[PBEsol on r2SCAN+rVV10 geometries] a free-standing (101) film of 6 cation layers cut from tetragonal (P42/nmc) ZrO2, indexed on a 3.6 × 3.6 × 5.2 Å cell, with 2 H2O taken up on each face, doped with 2 Al for Zr and 1 O vacancy per 45 Å² cell, dopants in the outermost cation layer (remark: not checked against measurements; includes a lasting rearrangement of the host; sensitive to the arrangement of H): doping-induced change in the vacuum level difference (dopant-side surface minus opposite surface) = 0.25 eV
[r2SCAN+rVV10 on rev-vdW-DF2 geometries] clean GaN(10-10), ordered monolayer of the phosphonic acid C8H19O3P (R-PO(OH)2 → RPO3H* + H*, R = octyl, H* on a surface anion), packing density 2.43 molecules/nm², 2 per supercell (remark: this kind of calculation missed its lab check; such changes were mostly too negative; protons moved, so the layer isn't quite the equation's product): change in work function after coating, taken as the vacuum-level step with band bending neglected = 0.84 eV
[rev-vdW-DF2] bare tetragonal SrTiO3(001), TiO2-ended, ordered monolayer of the thiol C8H18S (R-SH → RS* + H*, R = octyl, H* on a surface anion), packing density 3.3 molecules/nm², 1 per supercell (remark: this kind of calculation missed its lab check; such changes were mostly too negative): change in work function after coating, taken as the vacuum-level step with band bending neglected = 0.29 eV
[r2SCAN on HSE06 geometries] GaAs, nearest-neighbor S_{As}–H_{i} pair, charge +1, spin 1/2, about C3v symmetry, nucleus: Ga with 1 H at 1.76 Å and 3 As at 2.42 Å, 3.36 Å from the atom with the most spin (remark: this charge is never the stable one; the isotropic part lacks core polarization; in a test radical the isotropic part was over 25% off the all-electron value): A_iso(⁶⁹Ga) = 417 MHz, ⁶⁹Ga anisotropic hyperfine parameter b (A∥ = a + 2b) = 88.1 MHz
[r2SCAN on HSE06 geometries] monoclinic ZrO2, nearest-neighbor Ge_{Zr}–Si_{Zr} pair, charge +1, spin 1/2, about C1 symmetry, nucleus: Si with 4 O at 1.64 to 1.68 Å, part of the defect, 2.84 Å from the atom with the most spin (remark: the isotropic part lacks core polarization): ²⁹Si Fermi contact term = 19.4 MHz, ²⁹Si dipolar hyperfine coupling T (A∥ = a_iso + 2T) = 0.66 MHz
[r2SCAN+rVV10] short-circuited W(110)/Hf0.5Zr0.5O2(001)/W(110) capacitor with a polar Pca2_1 film, 8 cation planes thick, ordered alloy, bcc W strained to fit the film, abrupt single-domain model, polarization counted from cubic fluorite, with Sr in place of all the outermost cations and 1 O removed for each outermost cation at its top interface, polarized away from the top interface (remark: not checked against measurements): ratio of the out-of-plane polarization in the middle of the film to that of the bulk = 115 %
[hybrid DFT (HSE06)] 4H-SiC, nearest-neighbor Sc_{Si}–V_{Si} pair, hexagonal and quasi-cubic Si sites, net spin 2 μB at charge -1 and 3 μB at charge -2, metastable configuration at charge -1 (remark: the same atoms are lower as another defect; may be a broken-symmetry spin state; the spin is unsure; the pair isn't bound at some charges; such values missed their lab check): emission FWHM at 0 K for electron capture in charge state -1 = 0.32 eV, emission linewidth at 0 K for hole capture by the -2 charge state = 0.32 eV
[LAK ΔSCF on r2SCAN geometries] amorphous oxide of In and Ga in the atomic ratio 2:1, Ga atom (with a share of the trapped electrons; neighbours O at 1.87, 1.95 and 1.97 Å; nearest metal In at 2.65 Å; 1.81 Å from the defect) at an O vacancy holding one H (charge -1; as H on metal; the missing O was bonded to 2 In and 1 Ga; nearest metals In at 1.6 Å, Ga at 1.8 Å, In at 2.2 Å, In at 3.5 Å and In at 3.5 Å) (remark: not checked against measurements; a learned potential made the glass; it may ionize in a larger cell; metals trap two of the electrons, and in HSE06 such forms are almost never as stable as charge +1; without the cell's charged background, about 0.2 eV higher per unit of positive charge): Ga 2p core-level binding energy shift relative to the Ga average in the defect-free film = -0.51 eV